a-SiO$_{2}$ (4.1 OH/nm²), reaction O-H* + AlMe2(OiPr) → O-AlMe(OiPr)* + CH4 (AlMe2(OiPr) = isopropoxodimethylaluminium) at a full inhibitor layer of acetic acid (bound by AcOH + OH* → C2H3O2* + H2O; 3.4 per nm²), less one molecule per cell,, in-plane cell area 1.45 nm² / optB88-vdW//r2SCAN+rVV10 (remark: not checked against measurements; one patch of a glass that a learned potential made; the slab has a lower form) / saddle-point energy relative to the isolated reactants: -0.74 eV / activation energy E$_{a}$ referenced to the adsorbed state: 0.72 eV / TS energy on the inhibited surface relative to that on the uninhibited surface, each at its best site: 0.40 eV / final-state energy with products adsorbed, relative to reactants at infinite separation: -2.55 eV / ΔE$_{rxn}$ (separated reactants → separated products): -2.67 eV
native cobalt oxide, modelled as wurtzite CoO(0001) with 5.7 bridging OH/nm², reaction O-H* + Ru(EtCp)2 → O-Ru(EtCp)* + EtCpH (Ru(EtCp)2 = bis(ethylcyclopentadienyl)ruthenium) at a full inhibitor layer of aniline (bound by aniline + OH* → C6H6N* + H2O; 3.6 per nm²), less one molecule per cell,, in-plane cell area 1.40 nm² / optB88-vdW//r2SCAN+rVV10 (remark: not checked against measurements; the reference layer relaxed to a lower form; this method nearly closes the oxide's gap) / saddle-point energy relative to the isolated reactants: 1.88 eV / activation energy E$_{a}$ referenced to the adsorbed state: 3.26 eV / TS energy on the inhibited surface relative to that on the uninhibited surface, each at its best site: 1.26 eV / final-state energy with products adsorbed, relative to reactants at infinite separation: 0.40 eV / ΔE$_{rxn}$ (separated reactants → separated products): 1.16 eV
amorphous Si$_{3}$N$_{4}$ film surface with NH$_{2}$ and NH site densities of 4.3 and 4.3 nm⁻², respectively, reaction N-H* + SiPh(OMe)3 → N-SiPh(OMe)2* + MeOH (SiPh(OMe)3 = trimethoxy(phenyl)silane), in-plane cell area 1.16 nm² / r2SCAN+rVV10 (remark: this method missed its lab check on barriers; its edge-sharing tetrahedra may be unusually reactive; one patch of a glass that a learned potential made; the slab has a lower form) / saddle-point energy relative to the isolated reactants: 0.33 eV
a-HfO$_{2}$ (6.7 OH/nm²), reaction [CH3S]* + HfCp(NMe2)3 → NMe2* + [CH3S]Hf(C5H5)(NMe2)2 (HfCp(NMe2)3 = (cyclopentadienyl)tris(dimethylamido)hafnium) at a full inhibitor layer of methanethiol (bound by MeSH + OH* → CH3S* + H2O; 3.3 per nm²), less one molecule per cell,, in-plane cell area 1.19 nm² / r2SCAN+rVV10 (remark: not checked against measurements; one patch of a glass that a learned potential made) / saddle-point energy relative to the isolated reactants: -0.10 eV / activation energy E$_{a}$ referenced to the adsorbed state: 1.13 eV / final-state energy with products adsorbed, relative to reactants at infinite separation: -0.85 eV / ΔE$_{rxn}$ (separated reactants → separated products): 0.19 eV
Cu2O(100) with 5.6 bridging OH per nm² (a model of copper's native oxide), reaction O-[C4H12NSi]* + Ru(EtCp)2 → O-Ru(EtCp)* + [C4H12NSi]EtCp (Ru(EtCp)2 = bis(ethylcyclopentadienyl)ruthenium) at a full inhibitor layer of bis(dimethylamino)dimethylsilane (bound by SiMe2(NMe2)2 + H* → SiC4H12N* + C2H7N; 1.4 per nm²), 1.43 nm² cell / r2SCAN+rVV10 (remark: not checked against measurements; from a constrained structure, not a true saddle) / saddle-point energy relative to the isolated reactants: 3.63 eV / activation energy E$_{a}$ referenced to the adsorbed state: 4.50 eV
clean W(110) surface, reaction [C5H4N]* + HfI4 → I* + [C5H4N]HfI3* at a full inhibitor layer of pyridine (bound by pyridine → C5H4N* + ½ H2; 4.7 per nm²), in-plane cell area 1.48 nm² / optB88-vdW//r2SCAN+rVV10 (remark: not checked against measurements; from a constrained structure, not a true saddle) / saddle-point energy relative to the isolated reactants: 1.15 eV / activation energy E$_{a}$ referenced to the adsorbed state: 1.76 eV
clean Cu(111) surface, reaction HfCp(NMe2)3 → C11H22HfN3* + H* (by C-H scission; HfCp(NMe2)3 = (cyclopentadienyl)tris(dimethylamido)hafnium) at a full inhibitor layer of hexanethiol (bound by HexSH → C6H13S* + ½ H2; 6.1 per nm²), in-plane cell area 1.48 nm² / optB88-vdW//r2SCAN+rVV10 (remark: not checked against measurements; a surface atom is drawn up, over an unknown barrier; from a constrained structure, not a true saddle; its electronic state is in doubt) / saddle-point energy relative to the isolated reactants: 3.97 eV / activation energy E$_{a}$ referenced to the adsorbed state: 4.63 eV / TS energy on the inhibited surface relative to that on the uninhibited surface, each at its best site: 4.50 eV
a-TiO$_{2}$ (4.1 OH/nm²), reaction O-H* + MoCl5 → O-MoCl4* + HCl at a full inhibitor layer of aniline (bound by aniline + OH* → C6H6N* + H2O; 2.7 per nm²), in-plane cell area 1.46 nm² / r2SCAN+rVV10 (remark: not checked against measurements; from a constrained structure, not a true saddle; one patch of a glass that a learned potential made; the products lie above the transition state) / saddle-point energy relative to the isolated reactants: -0.59 eV / TS energy on the inhibited surface relative to that on the uninhibited surface, each at its best site: 0.39 eV
m-ZrO$_{2}$($\bar{1}$11) hydroxylated with 4.5 bridging OH nm⁻², reaction O-H* + Mo(C6H6)2 → O-Mo(C6H6)(C6H6·H)*, in-plane cell area 1.33 nm² / HSE06-D3(BJ)//r2SCAN+rVV10 (remark: r2SCAN+rVV10 missed its lab check on barriers; a lower path may exist; a structure isn't fully relaxed; from a constrained structure, not a true saddle) / saddle-point energy relative to the isolated reactants: 1.83 eV
TiN(111) with θ(O) = 1 at the next N sites and θ(H) = 1/3 on top of the O, reaction O-H* + Ru(tmm)(CO)3 → O-Ru(CO)3(tmm·H)* (Ru(tmm)(CO)3 = tricarbonyl(trimethylenemethane)ruthenium) at a full inhibitor layer of trimethoxy(propyl)silane (bound by Si(nPr)(OMe)3 + H* → SiC5H13O2* + CH4O; 1.8 per nm²), less one molecule per cell,, in-plane cell area 1.62 nm² / optB88-vdW//r2SCAN+rVV10 (remark: not checked against measurements; from a constrained structure, not a true saddle) / saddle-point energy relative to the isolated reactants: -0.66 eV / activation energy E$_{a}$ referenced to the adsorbed state: 0.33 eV / TS energy on the inhibited surface relative to that on the uninhibited surface, each at its best site: -1.30 eV
amorphous Al2O3 with 7.2 OH per nm², reaction MoCl5 → MoCl4* + Cl* at a full inhibitor layer of isopropanol (bound by iPrOH + OH* → C3H7O* + H2O; 3.6 per nm²), less one molecule per cell,, 1.11 nm² cell / optB88-vdW//r2SCAN+rVV10 (remark: not checked against measurements; from a constrained structure, not a true saddle; one patch of a glass that a learned potential made; other bonds change too; the slab has a lower form) / saddle-point energy relative to the isolated reactants: -1.26 eV / TS energy on the inhibited surface relative to that on the uninhibited surface, each at its best site: 0.32 eV
clean Ru(0001) surface, reaction Ru(PhEt)(Et-chd) → Ru(PhEt)* + Et-chd* (Ru(PhEt)(Et-chd) = (1-ethyl-1,4-cyclohexadiene)(ethylbenzene)ruthenium) at a full inhibitor layer of (dimethylamino)trimethylsilane (bound by SiMe3(NMe2) → SiC5H14N* + ½ H2; 1.9 per nm²), in-plane cell area 1.57 nm² / rev-vdW-DF2//r2SCAN+rVV10 (remark: not checked against measurements; from a constrained structure, not a true saddle; the inhibitors move aside, over an unknown barrier) / saddle-point energy relative to the isolated reactants: 2.37 eV / activation energy E$_{a}$ referenced to the adsorbed state: 2.56 eV / TS energy on the inhibited surface relative to that on the uninhibited surface, each at its best site: 4.03 eV